First-principles data

an extra Ni atom in hydrogenated amorphous silicon, with 10% H, charge 0, mean over cells' lowest sites by DFT-r2SCAN (remark: this method missed its lab check; a learned potential made the glass) -> nearest-neighbor distance of Ni 2.01 Å
amorphous indium zinc oxide with an atomic In:Zn ratio of 5:1, O atom (bonded to 3 In and 1 Zn; 2.60 Å from the defect) at an O vacancy holding two H (charge 0; as two H on metals; the missing O was bonded to 3 In; nearest metals In at 2.0 Å, In at 2.3 Å, In at 2.5 Å, Zn at 2.9 Å and In at 3.4 Å) by DFT-r2SCAN (remark: such values missed their lab check; a learned potential made the glass) -> ¹⁷O quadrupolar coupling constant C_Q 1.00 MHz, quadrupolar asymmetry parameter ηQ 0.75
subsurface interstitial S under the Si-terminated hexagonal MoSi2(10-11) surface, 1.4 S atoms/nm², most stable site 2.15 to 4.3 Å deep by rev-vdW-DF2 (remark: metastable, as a structure with a displaced host atom lies over 1 eV lower) -> vertical position of S above the clean surface's outermost atoms -4.16 Å, nearest-neighbor S–Si distance 2.07 Å, nearest-neighbor S–Mo distance 2.18 Å, Bader net atomic charge Q(S) -1.31 e
freestanding HfO2 membrane with (101) faces and 6 cation layers, derived from the tetragonal P42/nmc polymorph, indexed on a 3.6 × 3.6 × 5.2 Å cell, with 2 H2O taken up on each face, doped with 1 Ti for Hf per 45 Å² cell, dopants in the second cation layer at the face with the lower vacuum level before doping by LDA on r2SCAN+rVV10 geometries (remark: not checked against measurements; the doped film is only metastable; sensitive to the arrangement of H) -> change in vacuum level difference upon doping (initially higher-E_vac face minus initially lower-E_vac face) 0.44 eV
amorphous In-Ga oxide (In:Ga = 1:5), O atom (bonded to 1 In and 2 Ga; 2.97 Å from the defect) at an O vacancy holding one H (charge -1; as H on metal; the missing O was bonded to 1 In and 2 Ga; nearest metals In at 1.9 Å, Ga at 2.0 Å, Ga at 2.8 Å, Ga at 3.5 Å and Ga at 3.6 Å) by LAK on r2SCAN geometries (remark: such values missed their lab check; a learned potential made the glass; it may ionize in a larger cell; metals trap two of the electrons, and in HSE06 such forms are almost never as stable as charge +1) -> ¹⁷O quadrupolar coupling constant C_Q 4.13 MHz
an O vacancy with 2 N in place of 2 O beside it near the interface of monoclinic HfO2(001) on amorphous SiO2, 0.2 Å into the monoclinic HfO2 from interface 1 by DFT-HSE06 (remark: one site in one model; the defect moves or rebonds away from this site; this method missed its lab check) -> Fermi-contact term A_iso for N-14, atom of highest spin density, q = +1 53.1 MHz
AlNTi2 (space group P6_3/mmc), Os diffusing by the vacancy mechanism, on Al's site, paired with a vacancy of Al by optB86b-vdW on r2SCAN geometries (remark: the same calculation in r2SCAN missed its lab check) -> diffusion activation energy at constant vacancy concentration 0.93 eV
bare tetragonal W2N(001), of the β-Mo2N type, ordered monolayer of the thiol C18H38S (R-SH → RS* + ½ H2, R = octadecyl), 3.64 molecules per nm², 2 per cell by rev-vdW-DF2 (remark: this kind of calculation missed its lab check; such changes were mostly too negative) -> WF shift vs. uncoated substrate -0.68 eV
amorphous In-Ga-Zn oxide (In:Ga:Zn = 1:1:4), O atom (bonded to 1 In and 3 Zn; to 1 In and 2 Zn without the defect; 2.68 Å from the defect) at interstitial H (charge -1; as H on metal; nearest metals Zn at 1.9 Å, In at 1.9 Å, Zn at 2.2 Å, Zn at 2.5 Å and Zn at 3.2 Å) by DFT-r2SCAN (remark: such values missed their lab check; a learned potential made the glass; usually not the lowest form at this charge; includes a lasting rearrangement of the glass) -> ¹⁷O quadrupolar coupling constant C_Q -2.39 MHz, quadrupolar asymmetry parameter ηQ 0.17
rutile SnO2(110), initially bare, after 1.6 H per nm² were adsorbed, reaction 1/2 H2(g) → H(surface), 1.29 nm² cell by r2SCAN+rVV10 (remark: not checked against measurements; electrons probably enter the slab's conduction band, so it's sensitive to the cell and method; sensitive to the slab's thickness) -> avg. reaction energy, zero to current coverage -1.09 eV
α-cristobalite SiO2(101) with 4.9 single silanols per nm², band of the bend of OH bonded to Si (mixed with the Si-O stretch of OH bonded to Si; motion of the slab's own bonds; one mode per cell) at the reacting site before the step O-SiMe3* + SiH(NMe2)3 → O-SiH(NMe2)2* + SiMe3(NMe2) (earlier: SiMe3(NMe2) binds at O-H and loses NMe2 as HNMe2), 1.6 nm² cell by r2SCAN+rVV10 (remark: not checked against measurements) -> surface-normal component of the infrared intensity per cell 1.2 km/mol
bixbyite O3Y2, F substituting for O paired with Hf substituting for Y (F_O–Hf_Y), in its lowest form at each charge by DFT-HSE06 (remark: not checked against measurements) -> defect relaxation volume for q = 0 -2.3 Å^3, lower bound over defect orientations of the formation energy change per unit tensile biaxial strain in the (001) plane, defect charge 0 -3 meV/%, largest (most positive or least negative) strain derivative of the formation energy among defect orientations, (001) biaxial tension, q = 0 35 meV/%, strain derivative of the defect formation energy for uniaxial stress along [110] (tensile strain positive), charge state 0, minimum over defect orientations -5 meV/%, strain sensitivity of the defect formation energy under [110] uniaxial tensile stress, signed maximum over orientations (q = 0) 33 meV/%
gaseous TaMeCl4, name: tetrachloro(methyl)tantalum by binary-encounter-Bethe (BEB) theory on G0W0 levels//ωB97X-D3(BJ) (remark: not checked against measurements) -> total ionization cross section at an incident electron energy of 12 eV 0.234 Å², total ionization cross section at an incident electron energy of 15 eV 2.77 Å², total ionization cross section at an incident electron energy of 20 eV 8.21 Å², total ionization cross section at an incident electron energy of 30 eV 15.2 Å², total ionization cross section at an incident electron energy of 50 eV 20.4 Å², total ionization cross section at an incident electron energy of 70 eV 21.3 Å²
SiTa2 (space group I4/mcm), free-standing [110] nanowire (d = 0.65 nm), 18 atoms per repeat, as Ta12Si6, 300 K, current along the wire by PBEsol on rescaled r2SCAN geometries (remark: not checked against measurements) -> ballistic conductance 1.76 G₀, Sharvin conductance per unit area 0.415 ×10¹⁵ S/m², ballistic conductance per area normalized to the bulk value 1.06, σ/σ_bulk (same constant τ) 1.01, ballistic conductance fraction max(G↑, G↓)/(G↑ + G↓) 50 %
gaseous CoCp(SMe2), name: (cyclopentadienyl)(dimethyl sulfide)cobalt by r2SCAN-D4//ωB97X-D3(BJ) (remark: not checked against measurements) -> ionization energy without geometry relaxation 6.04 eV, AIE 5.99 eV
chd adsorbed on Rh(111) precovered with 1.9 (MeCp) per nm², 1.57 nm² cell, chd: 1,3-cyclohexadiene by RPBE//rev-vdW-DF2 (remark: the same calculation in rev-vdW-DF2 missed its lab check on clean surfaces) -> E_ads (negative if bound) -0.06 eV
interstitially incorporated H close to where the SiO2 film meets the 4H-SiC(11-20) substrate, 4.3 Å into the amorphous SiO2 from interface 1, bonded to 1 O at charge +1, bonded to 1 Si at charge -1, Fermi level at the VBM of 4H-SiC, against H2 molecules by HISS (remark: one site in one model; not checked against measurements) -> E_form(q = -1) 4.26 eV
wurtzite AlN (space group P63mc), Ge on Al's site next to a vacancy of N, charge -3, spin 1/2, about Cs symmetry, nucleus: Al with 3 N at 1.91 to 1.92 Å and 1 Ge at 2.37 Å, 2.37 Å from the atom with the most spin by r2SCAN on HSE06 geometries (remark: the isotropic part lacks core polarization) -> isotropic hyperfine parameter a for ²⁷Al -25.3 MHz, axial part b of the aluminum-27 hyperfine interaction (A∥ = A_iso + 2b) 1.38 MHz
bare Cu2O(111) surface, surface O atom (bonded to Cu, and to C and Al of the adsorbate; 0.7 Å above the adsorbate-free surface's top heavy atom) beside reacted AlMe3 (split into CH3Al (on O), CH3 (on O) and CH3CuO (with CuO from the slab, with no bond to the surface)), coverage 0.81 per nm² by r2SCAN on r2SCAN+rVV10 geometries (remark: another termination may be more stable; the surface is metastable, as it has a lower form; includes a rearrangement of the slab; other products may be lower) -> Bader atomic charge q(O) in the electronic ground state -1.32 e, q_Bader(O) with the core hole (hole charge included) -0.79 e
shorted FeCAP made of (001)-oriented Pca21 Hf0.5Zr0.5O2 and (111)-oriented, titanium-terminated TiN electrodes, 8 cation planes thick, ordered alloy, rock-salt TiN strained to fit the film, abrupt single-domain model, polarization counted from cubic fluorite, with Ta in place of the metal of the electrode's first plane at its top interface by r2SCAN+rVV10 (remark: not checked against measurements) -> change in mean electron barrier of both interfaces on polarization reversal (Pup − P_down) 0.46 eV, excess energy of the P↑ state over the P↓ state -0.29 J m⁻², top electrode (TE) bias at which neither polarisation direction is energetically favoured (first-order approximation) 0.28 V
Cl2 adsorbed on hydroxylated wurtzite ZnO(0001) with 5.6 bridging OH per nm², coverage 0.92 per nm², intact by HSE06-D3//r2SCAN+rVV10 (remark: not checked against measurements; partly dissociated, with a bond stretched by over 18%; the slab has an unscreened polarization field; at best metastable, as a reacted form is lower in r2SCAN+rVV10; a bond of the surface opens) -> adsorption energy E_ads (negative = exothermic) -1.00 eV
the gas-phase ligand exchange Sc(Me-amd)Cp2 + SiH2Cl2 → ScCp2Cl + SiH2ClN(C(CH3)(NCH3))(CH3), Me-amd: N,N'-dimethylacetamidinate by ωB97X-D3(BJ) -> entropy change at 298 K and 1 bar from the separated reactants to the singlet activated complex of step 2 of 2 -234.9 J/(mol K), ΔZPVE (TS minus isolated reactants, singlet PES, step 2 of 2) 13.5 kJ/mol
the gas-phase oxidative addition Mo(C6H6)(CO)2 + CH4 → MoH(C6H6)(CH3)(CO)2 by ωB97M-V//ωB97X-D3(BJ) -> Eckart tunnelling factor κ at 100 °C for the highest TS 1.6, Eckart tunnelling factor κ at 200 °C for the highest TS 1.3, Eckart tunnelling factor κ at 300 °C for the highest TS 1.2, Eckart tunnelling factor κ at 400 °C for the highest TS 1.2
the aqueous cleavage of the Si-O bond of Si(OH)F2-OSiH3 (a cluster model of SiO2) by water, 6 further explicit waters, in pure water, associative path by ωB97M-V/SMD//B3LYP-D4 (remark: this method missed its lab check) -> ΔG of the reactant complex vs. separated reactants (25 °C) 17.2 kJ/mol, Gibbs free energy of the first transition state (Si-O bond formation) relative to the separated reactants at 25 °C 26.7 kJ/mol, Gibbs free energy at 25 °C of adduct intermediate Int1 referenced to the infinitely separated reactants 19.2 kJ/mol, TS2 free energy referenced to the free reactants (H-transfer step, T = 25 °C) 20.6 kJ/mol, relative free energy at 25 °C of the adduct formed as the second intermediate, with the sum of the isolated reactants set to zero 15.7 kJ/mol, relative Gibbs energy of TS3 (Si-O scission and H transfer, 25 °C, separated reactants = 0) 33.0 kJ/mol